When AlNiFeTi (#216) is calculated with PBEsol+SOC, the magnetic moment per atom is 0.10 μB per atom.

When VCdInBr$_6$ (#149) (in the unit cell of InMnVBr$_6$) is calculated with HSE06, the magnetic moment per atom is 0.23 μB per atom.

When Ruddlesden-Popper Sr3Fe2O6 (I4/mmm) (+1.5% shear strain between [001] and [110]) is calculated with WC (remark: not the ground state), the magnetic moment per atom is 0.80 μB per atom.

When OsRbF$_6$ (#166) (in the unit cell of CsOsF$_6$) is calculated with PBEsol+SOC, the magnetic moment per atom is 0.35 μB per atom.

We ran HSE06 on RhCu3 (Pmmm) (on the lattice of AuCu3) and found that its magnetic moment per atom is 0.23 μB per atom.

When Co$_2$YSiAs (#107) (in the unit cell of YCo$_2$SiP) is calculated with mBEEF, the magnetic moment per atom is 0.25 μB per atom.

When Co$_3$Fe$_2$Mn (#123) is calculated with LDA (VWN), the magnetic moment per atom is 2.21 μB per atom.

We ran HSE06 on NiPt$_3$Mn$_4$ (#123) (in the unit cell of Mn$_4$Co$_3$Ni) and found that its magnetic moment per atom is 2.41 μB per atom.

When FeC$_2$N$_2$S$_2$ (#12) (-0.75% uniaxial strain parallel to [100]) is calculated with rVV10 (remark: not the ground state), the magnetic moment per atom is 0.57 μB per atom.

When Co$_2$Ru$_3$Ta (#187) is calculated with PBEsol, the magnetic moment per atom is 0.35 μB per atom.

When chromium dioxide (#225) (in the unit cell of WO$_2$) is calculated with HSE06, the magnetic moment per atom is 0.67 μB per atom. When unstrained CrO2 (tetragonal, P42/mnm) is measured, the saturation moment per atom is 0.667 μB (low temperature).

When C15 Co$_2$Ta (#227) is calculated with MS0, the magnetic moment per atom is 0.89 μB per atom.

When PtCo$_5$ (#65) is calculated with PBEsol+SOC, the magnetic moment per atom is 1.46 μB per atom.

When MnWPt10 (C2/m) is calculated with HSEsol (remark: not the ground state), the magnetic moment per atom is 0.53 μB per atom.

When rhombohedral NaRuF₆ (#148) (under biaxial strain of -0.5% in the (0001) plane) is calculated with PBEsol (remark: doubtful: it relaxed to a cell whose proportions differ from the given one's by over 8%), the magnetic moment per atom is 0.38 μB per atom.

We ran LDA on L12 PtFe$_3$ (under biaxial strain of -1.5% in the (111) plane) and found that its magnetic moment per atom is 0.00 μB per atom. As measured, unstrained PtFe3 (Cu3Au type, Pm-3m) has a saturation moment per atom of 2.24 μB (0 K, ordered state).